Relaxed structures from a DFT study of Al on Si's site near the interface of SiO2 on the polar faces of 4H-SiC

They can include metastable forms and reference structures, such as a clean host or a free molecule. Learned potentials proposed many of the starting structures, and made any amorphous part.

A periodic cell (AlC182H16O126Si239, charge -1), relaxed in HSE06:
564
Lattice="10.6704 11.089 0 -11.524 11.089 0 -0.8096 0.6209 25.9901" pbc="T T T"
C 4.058 4.633 0.514
C 3.632 15.722 0.512
C 3.165 7.624 0.637
C 2.74 18.713 0.637
C 0.969 5.299 0.735
C -4.943 6.862 0.713
C 6.153 6.862 0.713
C -2.825 9.031 0.711
C 8.271 9.031 0.712
C -3.561 12.135 0.742
C 7.536 12.136 0.743
C -6.59 12.722 0.656
C 4.508 12.722 0.658
C 0.542 16.389 0.734
C 1.886 2.38 0.774
C -1.083 3.052 0.803
C -1.914 6.067 0.816
C 0.181 8.289 0.815
C -5.793 9.817 0.791
C 5.304 9.817 0.791
C -8.78 10.561 0.77
C 2.317 10.56 0.772
C -0.673 11.202 0.778
C 10.423 11.202 0.78
C 1.459 13.47 0.774
C -1.51 14.141 0.802
C -4.492 14.979 0.789
C 6.605 14.979 0.79
C -2.341 17.156 0.815
C -0.246 19.378 0.815
Si 2.751 5.851 1.184
Si -7.897 13.986 1.246
Si 3.2 13.986 1.246
Si 2.324 16.94 1.182
Si -6.223 8.086 1.343
Si 4.873 8.086 1.343
Si -4.065 10.327 1.283
Si 7.033 10.327 1.283
Si -5.789 16.218 1.307
Si 5.308 16.217 1.304
Si 0.607 3.578 1.4
Si -2.361 4.319 1.403
Si -0.227 6.584 1.448
Si -3.245 7.321 1.359
Si 1.893 8.818 1.356
Si -1.117 9.5 1.388
Si -7.064 11.043 1.373
Si 4.034 11.043 1.373
Si -10.065 11.75 1.395
Si 1.031 11.751 1.395
Si -4.928 13.265 1.362
Si 6.17 13.265 1.364
Si 0.179 14.669 1.401
Si -2.788 15.41 1.405
Si -0.655 17.673 1.45
Si -3.671 18.41 1.362
Si 1.466 19.908 1.355
Si -1.544 20.588 1.391
Si -1.892 12.454 1.51
Si 9.205 12.453 1.512
C 2.75 5.842 3.131
C 2.325 16.93 3.127
C -3.222 7.318 3.239
C -6.221 8.072 3.222
C 4.873 8.072 3.22
C 1.903 8.805 3.239
C -4.064 10.312 3.197
C 7.033 10.315 3.195
C -7.063 11.036 3.248
C 4.033 11.036 3.248
C -4.932 13.239 3.241
C 6.166 13.241 3.245
C -7.904 13.986 3.17
C 3.193 13.987 3.169
C -5.797 16.2 3.203
C 5.3 16.2 3.201
C -3.65 18.408 3.24
C 1.478 19.895 3.236
C 0.619 3.608 3.273
C -2.362 4.356 3.271
C -0.222 6.57 3.297
C -1.099 9.52 3.266
C -10.056 11.756 3.271
C 1.041 11.756 3.27
C -1.921 12.474 3.339
C 9.175 12.476 3.343
C 0.191 14.698 3.273
C -2.79 15.445 3.271
C -0.649 17.66 3.298
C -1.526 20.609 3.268
Si 2.342 4.125 3.829
Si 4.448 6.341 3.831
Si -4.507 8.571 3.841
Si 6.588 8.574 3.839
Si 1.913 15.215 3.83
Si 4.02 17.43 3.829
Si 0.21 1.894 3.93
Si -0.652 4.843 3.9
Si -3.661 5.594 3.86
Si 1.497 7.071 3.858
Si -1.517 7.803 3.894
Si -7.492 9.307 3.872
Si 3.605 9.307 3.872
Si 0.617 10.026 3.888
Si -2.373 10.75 3.906
Si 8.724 10.748 3.909
Si -5.354 11.518 3.868
Si 5.743 11.518 3.869
Si -8.34 12.267 3.865
Si 2.757 12.268 3.864
Si -0.218 12.985 3.931
Si -3.228 13.719 3.895
Si 7.87 13.721 3.898
Si -6.214 14.476 3.852
Si 4.881 14.476 3.85
Si -1.081 15.934 3.907
Si -4.087 16.684 3.868
Si 1.072 18.161 3.855
Si -1.945 18.891 3.903
Si 0.19 21.113 3.89
C 2.344 4.125 5.737
C -3.655 5.595 5.748
C 4.452 6.344 5.731
C 1.493 7.073 5.75
C -4.507 8.564 5.736
C 6.58 8.573 5.724
C -6.212 14.469 5.747
C 4.884 14.471 5.746
C 1.916 15.215 5.736
C 4.029 17.432 5.728
C 1.076 18.164 5.736
C 0.2 1.896 5.8
C -0.654 4.848 5.774
C -1.513 7.805 5.773
C -7.489 9.305 5.761
C 3.603 9.306 5.761
C 0.619 10.029 5.778
C -2.375 10.75 5.781
C 8.722 10.753 5.784
C -5.356 11.503 5.755
C 5.74 11.509 5.756
C -8.341 12.261 5.763
C 2.755 12.263 5.762
C -0.228 12.986 5.8
C -3.231 13.711 5.762
C 7.869 13.72 5.775
C -1.083 15.939 5.778
C -4.083 16.685 5.752
C -1.941 18.894 5.777
C 0.194 21.117 5.779
Si 0.642 3.626 6.384
Si -2.369 4.36 6.376
Si 2.765 5.844 6.386
Si -0.215 6.577 6.373
Si -3.233 7.327 6.364
Si -6.213 8.066 6.372
Si 4.883 8.07 6.374
Si 1.905 8.799 6.393
Si -1.088 9.53 6.402
Si -4.083 10.276 6.398
Si 7.011 10.277 6.401
Si -7.06 11.025 6.394
Si 4.035 11.027 6.393
Si -10.042 11.754 6.408
Si 1.052 11.759 6.407
Si -1.949 12.482 6.39
Si 9.151 12.481 6.39
Si -4.938 13.224 6.382
Si 6.156 13.227 6.381
Si -7.909 13.981 6.391
Si 3.183 13.983 6.39
Si 0.209 14.721 6.389
Si -2.8 15.438 6.392
Si -5.791 16.201 6.368
Si 5.303 16.2 6.362
Si 2.337 16.934 6.386
Si -0.631 17.67 6.388
Si -3.67 18.425 6.379
Si 1.482 19.884 6.394
Si -1.516 20.614 6.408
C -5.365 5.113 8.243
C -0.211 6.58 8.246
C -3.234 7.332 8.237
C -2.814 15.359 8.232
C -5.797 16.201 8.246
C -0.553 17.694 8.224
C -3.729 18.484 8.215
C 0.646 3.628 8.259
C -2.364 4.357 8.251
C 2.758 5.842 8.281
C -6.207 8.065 8.264
C 4.866 8.07 8.266
C -9.178 8.809 8.281
C 1.9 8.799 8.28
C -1.086 9.529 8.283
C -4.084 10.277 8.287
C 7.008 10.299 8.289
C -7.063 11.021 8.288
C 4.031 11.024 8.287
C -10.045 11.76 8.294
C 1.052 11.759 8.294
C -1.943 12.46 8.258
C 9.15 12.481 8.259
C -4.955 13.202 8.261
C 6.152 13.222 8.26
C -7.911 13.974 8.287
C 3.187 13.975 8.286
C 0.217 14.718 8.261
C 2.352 16.926 8.28
C -1.514 20.622 8.287
Si -1.055 3.104 8.848
Si -1.933 6.114 8.823
Si -1.497 14.188 8.842
Si -4.523 14.935 8.829
Si 6.567 14.949 8.834
Al -2.361 17.207 8.816
Si 1.055 5.345 8.91
Si -4.932 6.832 8.887
Si -7.907 7.566 8.914
Si 3.183 7.569 8.915
Si 0.196 8.299 8.901
Si -2.801 9.045 8.902
Si -5.789 9.784 8.92
Si 5.307 9.786 8.92
Si -8.761 10.523 8.915
Si 2.33 10.524 8.915
Si -0.664 11.26 8.907
Si -3.65 12.006 8.914
Si 7.444 12.012 8.915
Si -6.642 12.737 8.939
Si 4.454 12.743 8.939
Si -9.613 13.489 8.924
Si 1.479 13.495 8.923
Si -7.484 15.699 8.916
Si 3.613 15.698 8.916
Si 0.631 16.448 8.903
Si -5.359 17.935 8.881
Si -0.218 19.379 8.896
Si -3.242 20.132 8.897
Si -1.092 22.349 8.908
C -1.043 3.093 10.707
C -1.934 6.12 10.67
C -1.472 14.183 10.707
C -4.539 14.937 10.684
C 6.557 14.938 10.683
C 1.052 5.341 10.818
C -4.931 6.83 10.782
C -7.902 7.568 10.819
C 3.192 7.568 10.82
C 0.194 8.294 10.79
C -2.802 9.045 10.795
C -5.788 9.784 10.824
C 5.308 9.785 10.825
C -8.767 10.525 10.804
C 2.327 10.524 10.802
C -11.765 11.274 10.799
C -0.668 11.273 10.798
C -3.646 12.011 10.824
C 7.451 12.014 10.825
C -9.615 13.498 10.829
C 1.482 13.498 10.828
C -7.486 15.698 10.822
C 3.614 15.698 10.822
C 0.626 16.434 10.819
C -2.359 17.22 10.751
C -5.358 17.922 10.784
C -0.229 19.386 10.792
C -3.232 20.138 10.798
C -6.643 12.739 10.868
C 4.453 12.74 10.867
Si -2.364 4.353 11.088
Si -2.786 15.464 11.092
Si -1.51 1.424 11.449
Si -5.326 5.093 11.385
Si 2.766 5.843 11.449
Si -0.257 6.56 11.393
Si -3.215 7.299 11.383
Si -9.203 8.798 11.415
Si 1.897 8.799 11.415
Si -1.084 9.543 11.392
Si -4.077 10.282 11.436
Si 7.022 10.278 11.436
Si -10.052 11.763 11.404
Si 1.044 11.766 11.404
Si -1.937 12.521 11.449
Si -4.915 13.259 11.447
Si 6.179 13.253 11.447
Si 0.173 14.715 11.448
Si -5.748 16.184 11.38
Si 2.333 16.932 11.449
Si -0.696 17.65 11.403
Si -3.632 18.382 11.392
Si -1.512 20.626 11.389
Si 0.605 3.62 11.453
Si -6.198 8.06 11.46
Si 4.905 8.059 11.459
Si -7.075 10.999 11.478
Si 4.022 10.997 11.477
Si -7.922 13.991 11.496
Si 3.173 13.991 11.496
C -2.357 4.337 12.81
C -2.789 15.407 12.82
C -5.279 5.081 13.265
C -0.285 6.529 13.293
C -3.196 7.267 13.278
C -9.218 8.795 13.291
C 1.877 8.795 13.29
C -1.081 9.554 13.261
C -4.078 10.278 13.325
C 7.018 10.28 13.327
C -10.049 11.765 13.262
C 1.048 11.765 13.262
C -5.707 16.168 13.264
C -0.704 17.619 13.315
C -3.631 18.36 13.298
C -1.509 20.644 13.262
C -1.515 1.452 13.425
C 0.564 3.625 13.407
C 2.784 5.857 13.353
C -6.178 8.054 13.403
C 4.917 8.056 13.405
C -7.078 10.979 13.402
C 4.019 10.98 13.401
C -1.942 12.537 13.429
C -4.905 13.263 13.382
C 6.194 13.267 13.379
C 0.137 14.713 13.407
C 2.359 16.947 13.355
C -7.943 14.01 13.459
C 3.155 14.01 13.459
Si -0.904 4.79 13.838
Si -3.459 5.435 13.785
Si -1.501 7.811 13.839
Si -1.334 15.879 13.842
Si -3.884 16.521 13.788
Si -1.93 18.898 13.848
Si -2.742 2.879 13.867
Si -6.544 6.296 13.915
Si 4.557 6.297 13.913
Si 1.421 7.07 13.888
Si -10.481 10.042 13.877
Si 0.617 10.045 13.878
Si -2.368 10.773 13.923
Si 8.729 10.773 13.923
Si -3.17 13.964 13.88
Si 0.996 18.16 13.898
Si 0.223 1.871 13.986
Si 2.247 4.196 14.035
Si -4.434 8.525 13.953
Si 6.663 8.525 13.964
Si -7.543 9.214 14.029
Si 3.555 9.214 14.028
Si -5.356 11.518 13.962
Si 5.742 11.518 13.961
Si -8.364 12.235 13.957
Si 2.733 12.236 13.956
Si -0.205 12.962 13.987
Si -6.175 14.503 13.953
Si 4.921 14.503 13.954
Si 1.817 15.286 14.034
C -2.378 4.405 15.126
C -2.806 15.49 15.137
H 1.261 7.14 15.335
H 0.866 18.242 15.347
O -6.306 6.159 15.546
O 4.786 6.161 15.546
O -1.558 7.939 15.47
O -10.427 10.212 15.524
O 0.668 10.212 15.524
O -1.988 19.04 15.48
O 0.424 1.655 15.649
O -4.105 8.557 15.585
O 6.984 8.577 15.599
O 3.321 8.941 15.649
O -2.362 10.508 15.555
O 8.735 10.519 15.557
O -5.46 11.529 15.581
O 5.633 11.539 15.579
O -8.574 12.118 15.588
O 2.523 12.116 15.588
O -6.019 14.716 15.587
O 5.085 14.717 15.586
O 1.991 4.485 15.654
O -7.767 8.94 15.65
O -0.003 12.744 15.65
O 1.567 15.576 15.654
Si -2.61 8.998 16.116
Si -3.04 20.099 16.122
H -2.395 4.446 16.211
Si -9.998 11.63 16.21
Si 1.099 11.631 16.21
H -2.821 15.536 16.221
Si -6.344 16.002 16.509
Si 4.755 16 16.511
H -0.707 1.76 17.075
Si 2.397 5.137 17.087
O 2.437 6.752 17.088
Si -8.022 8.247 17.107
Si 3.07 8.247 17.105
Si -5.31 11.842 17.142
Si 5.783 11.845 17.141
H -1.134 12.853 17.075
Si 1.973 16.224 17.088
O 2.021 17.838 17.099
O -4.082 12.869 17.328
O 7.015 12.868 17.329
O -7.649 15.663 17.401
O 3.451 15.656 17.4
O -4.833 5.274 17.649
O -5.261 16.365 17.647
O -2.348 8.942 17.685
O -6.644 12.555 17.741
O 4.452 12.563 17.738
O -2.778 20.045 17.692
O -6.568 8.194 17.797
O 4.524 8.191 17.794
O -9.878 11.491 17.813
O 1.22 11.491 17.812
O -1.084 1.554 17.94
O -5.037 10.414 17.869
O 6.049 10.416 17.867
O -1.511 12.645 17.939
O -9.02 9.096 18.06
O 2.074 9.095 18.061
O 1.504 4.594 18.322
O 1.08 15.68 18.323
Si 8.177 13.248 18.382
Si -2.921 13.25 18.382
O -2.389 3.78 18.513
O -2.816 14.871 18.515
Si -5.526 9.076 18.64
Si 5.566 9.075 18.637
O -2.157 6.481 18.711
O -2.585 17.574 18.711
Si -2.713 7.99 18.93
Si -9.623 10.32 18.93
Si 1.474 10.321 18.93
Si -3.142 19.083 18.93
O -4.322 8.078 19.044
O -4.752 19.169 19.04
Si -6.98 13.31 19.137
Si 4.117 13.311 19.138
Si -5.231 5.04 19.242
Si -5.658 16.13 19.239
O -8.541 13.698 19.274
O 2.556 13.695 19.279
O -6.053 14.578 19.413
O 5.042 14.579 19.419
Si -2.413 5.075 19.486
Si -2.84 16.167 19.485
Si 1.88 3.717 19.645
Si 1.453 14.804 19.647
H -6.277 5.943 19.713
O 0.068 10.023 19.657
H -6.705 17.029 19.712
O -0.359 21.109 19.656
O -3.347 12.55 19.778
O 7.751 12.55 19.779
O -6.237 9.56 19.992
O 4.855 9.555 19.991
O -3.889 5.232 20.129
O -4.317 16.322 20.127
O 0.524 3.016 20.183
O -8.589 10.662 20.152
O 2.508 10.663 20.152
O 0.095 14.106 20.183
O -2.051 8.597 20.257
O -6.571 12.257 20.281
O 4.53 12.253 20.276
O -2.482 19.687 20.26
O -1.323 4.854 20.65
O -1.751 15.945 20.65
Si -7.043 10.771 20.667
Si 4.055 10.769 20.666
Si -1.007 9.689 20.814
Si -1.434 20.777 20.814
O 2.433 4.66 20.871
O 2.006 15.748 20.873
Si -0.517 3.602 21.289
O -1.851 10.977 21.311
O 9.249 10.978 21.311
Si -2.85 12.254 21.278
Si 8.249 12.253 21.279
Si -0.946 14.692 21.289
O -1.553 2.46 21.735
O -1.982 13.549 21.733
O 1.055 6.697 21.764
O 0.629 17.785 21.764
O -0.242 9.009 22.069
O -0.668 20.098 22.069
Si 1.657 5.246 22.175
O -6.582 10.689 22.218
O 4.517 10.689 22.217
O -4.175 12.028 22.202
O 6.923 12.028 22.203
Si 1.229 16.334 22.175
O 0.414 4.218 22.483
O -0.014 15.307 22.484
Si 0.196 7.633 22.765
Si -0.23 18.722 22.766
Si -5.473 11.533 23.064
Si 5.625 11.532 23.064
O -1.121 6.788 23.224
O -1.548 17.878 23.224
O 2.536 5.494 23.509
O 2.109 16.582 23.51
O -6.298 12.662 23.841
O 4.799 12.662 23.841
O 1.148 7.92 24.047
O 0.722 19.009 24.048
O -2.262 4.461 24.127
O -2.689 15.55 24.126
O -7.407 14.789 24.24
O 3.692 14.789 24.24
O -1.34 2.032 24.339
O -6.025 5.997 24.324
O -7.164 8.188 24.286
O 3.932 8.187 24.287
O -4.425 8.25 24.303
O -8.721 10.117 24.35
O -4.93 10.654 24.292
O 6.167 10.654 24.293
O -1.766 13.122 24.338
O -6.452 17.086 24.324
O -4.852 19.34 24.303
O 2.376 10.117 24.35
O -2.387 10.38 24.358
O -11.099 11.253 24.352
O -0.001 11.253 24.351
O -8.894 12.67 24.38
O 2.204 12.67 24.383
O -2.814 21.469 24.359
Si -1.504 5.876 24.494
Si -1.932 16.966 24.495
Si -7.846 16.263 24.619
Si 3.252 16.262 24.619
Si -5.783 7.517 24.838
Si 5.314 7.517 24.84
Si -8.659 8.564 24.781
Si 2.438 8.564 24.781
Si -3.785 9.678 24.849
Si -7.443 13.293 24.764
Si 3.656 13.293 24.765
Si 7.312 9.677 24.851
Si -9.599 11.325 24.922
Si 1.498 11.324 24.922
Si -1.465 11.631 24.909
Si 9.632 11.63 24.911
Si -2.298 3.122 25.072
Si -2.725 14.212 25.072
O -0.097 5.668 25.313
O -0.525 16.758 25.312
O -2.543 6.762 25.373
O -4.075 13.233 25.357
O 7.021 13.235 25.358
O -2.971 17.851 25.373
H 0.994 3.009 25.67
H -0.648 8.864 25.711
H -6.633 10.449 25.689
H 4.464 10.449 25.688
H 0.566 14.099 25.67
H -5.271 15.589 25.686
H 5.826 15.587 25.686
H -1.077 19.954 25.711
